DFT results

formula; system; theory; C-H distance in the transition state (breaking bond) [Å]; magnitude of the transition state's imaginary frequency (rigid slab) [cm-1]; net Bader charge on the adsorbate in the transition state [e]; zero-point correction to the forward barrier [eV]
reaction Rh(EtCp)(cod)* → Rh(cyclo[C(CHCH3)CHCHCHCH])(cod)* + H* on Rh(100); cod: 1,5-cyclooctadiene; rev-vdW-DF2; 1.39; 544; 0.10; -0.12